Computed values

With BEEF-vdW, we obtain for the (100) surface of Sc3SiN in P4/mbm (9.1 Å film) an average DOS within approximately ±0.2 eV of the Fermi level of 0.979 states/eV per atom.
Calculations on a neutral Sr vacancy in SrCoGe2 in R-3m (32-atom cell) with r2SCAN yield a mean outward relaxation of the nearest neighbours around the defect of -0.075 angstrom and a displacement d_max of the most displaced host atom of 0.088 angstrom.